Simulation summary

With BEEF-vdW, we obtain for chi-WCo3 ((10-10) biaxial strain, ε∥ = +3%, ε⊥ = 0) a net spin moment of 0.26 Bohr magnetons per atom.

With DFT (PBEsol), we obtain for cubic PdMn7 in Fm-3m a net spin moment of 0.13 Bohr magnetons per atom.